Computed values

Formula	Symmetry	System	Functional	Result
Ag2LaLi	P4/mmm	-	PET-OMAD-S (machine-learned potential)	lowest optical phonon frequency at Γ (imaginary shown as negative) -40.50 cm^-1
HfSSe	P3m1	-1.5% [0001] uniaxial strain	PBE+D3(BJ)	mean ε_trans 0.099 %
S2Se2TaW	P-6m2	(0001) in-plane biaxial strain of +1.5%	r²SCAN+D3(BJ)	theoretical bandgap 0.00 eV
GaO4Ta	Cmc2_1	at p = 5 GPa	PET-OMat-S (machine-learned potential)	V/N 12.5 Å³ per atom
Al4Ga4NP7	Cm	sheared by +3.6% between the [001] and [010] axes	GFN1-xTB (tight binding)	E_strained − E_unstrained 3.325 meV per atom; shearing stress 1.436 GPa
Au3CsO2	P-3m1	-2.25% (10-10) biaxial strain, out-of-plane dimension fixed	TPSS	theoretical bandgap 1.92 eV
Ge2HfPd2Pt	P2/m	-	PBE	formation energy -0.48 eV per atom
Fe	Fm-3m	spin polarisation off	PBE	DOS within ~0.4 eV of EF 1.727 states/eV per atom; energy relative to the ferromagnetically initialized state 10.33 meV per Fe atom
ZrTi3Ge4Si4	C2	-	r2SCAN	d_min(Ti–first shell) 2.587 Å; d_max from Ti to its first coordination shell 3.332 Å
Bi2FeO6Sc	R3	(0001) in-plane biaxial strain of +2%	PBE+U	largest single-site spin moment (m_max) 4.237 Bohr magnetons
GeO2Pb	C2/m	at p = 3 GPa	HSE06@PBE	theoretical bandgap 2.29 eV
CuO2Sc	P3m1	at p = 4 GPa	r2SCAN	DOS within ~0.2 eV of EF 0.203 states/eV per atom; average Fermi velocity 2.054 10⁵ m/s